DFT results

According to HISS, Ca2La4In2SO (#139) has a calculated E_gap of 0.00 eV.
According to r2SCAN meta-GGA, MoCoRh5Al (#47) has a ρ_calc of 10.79 g/cm^3, an avg. NN distance rNN of 2.638 Å, a lattice parameter a of 3.732 Å, a length of lattice vector b of 5.322 Å, a cell length c of 5.394 Å and an average distance from the Al site to its 12 nearest neighbors of 2.670 Å.